Computed values

Compound, Symmetry, Case, Functional, Remark, Valence band maximum below the vacuum level [eV]
RbIO2F2 (rubidium difluoroiodate), Pca2_1, "(100) slab, t_film = 4.2 Å", r2SCAN+rVV10, -, 7.16
HfZrS2Te2, P2/m, "2D sheet, layer number N = 1", HISS+SOC, -, 5.14
calcium tin sulfide (CaSnS2), P4/nmm, "(101) slab, t_film = 7.6 Å", HSE06 hybrid DFT, -, 5.80
Rb2AsOF5, I4mm, "(100) slab, t_film = 8.9 Å", PBEsol+D3(BJ), -, 5.96
silver tin arsenide (AgSn2As3), Cc, "(010) slab, t_film = 12.8 Å", HSE06 hybrid DFT, -, 4.68
CsAuTe2Se, C2/c, "(110) surface, 11.6 Å film", DFT-LDA, -, 4.19
Al2BP3, -, "(100) surface slab, thickness: approx. 7 Å, indexing: ordered cell, substitution: As for outermost P", HISS, -, 6.12
ZnAs2 (zinc diarsenide), P4_32_12, "(001) slab, t_film = 4.8 Å", DFT (PBEsol), -, 4.90
Li-Ba-Bi compound Li4BaBi2, R-3m, "(11-20) slab, t_film = 12.1 Å", r2SCAN meta-GGA, -, 3.83
PbSnSSe, P21/m, "(010) surface, 6.3 Å film", HSE06 hybrid DFT, -, 4.72
rock salt strontium polonide, -, "(001) slab, t_film = 10.1 Å", v2-sregTM, -, 4.48
strontium lead selenide (SrPbSe2), P4/mmm, "(110) slab, t_film = 12.3 Å", DFT-LDA, -, 4.55
beryllium cadmium sulfide (BeCd3S4), I-42m, "(100) slab, t_film = 8.4 Å", DFT (PBEsol), -, 6.09
Na2CdSiSe4, I-42m, "(100) slab, t_film = 11.2 Å", DFT (PBEsol), -, 5.87
Sr-Mg-Bi compound Sr2MgBi2, Cmc2_1, "(110) slab, t_film = 4.7 Å", r2SCAN meta-GGA, -, 3.82
Cs2Cd2OSe2, C2/m, "(010) slab, t_film = 4.3 Å", r2SCAN+D4, -, 3.04
double perovskite CaHe2ZrF6, -, "(110) slab, t_film = 6.0 Å", HSE12, -, 11.09
BaLaNO, R3m, "(11-20) slab, t_film = 9.4 Å", vdW-DF, -, 1.67
cadmium mercury zinc telluride (CdHg2Zn2Te5), C2, "(100) slab, t_film = 15.0 Å", DFT (PBEsol), -, 5.33
Bi2Se2Te, -, "phosphorus-for-selenium substitution (P(Se)) (6-fold site) in a sheet, 1 of 14 replaced", HSE06 hybrid DFT, doubtful, 5.72
Rb2CaCl2I2, I4/mmm, "(100) slab, t_film = 13.3 Å", r2SCAN meta-GGA, -, 5.65
InAlSb2, P-4m2, "(100) surface, 20.2 Å film", DFT (PBEsol), -, 4.61
magnesium zinc sulfide (MgZnS2), Pmc2_1, "(010) slab, t_film = 6.8 Å", PBEsol+D3, -, 6.26
InSiTe3, P-31m, "2D sheet, 2L", DFT-LDA, -, 5.37